Calculated properties

According to r2SCAN, ZrLi2As2 (No. 164) has a perceptual lightness L* of 71, a CIE a* of 0.00, a CIELAB b* of 23 and a C* value in CIELAB color space of 23.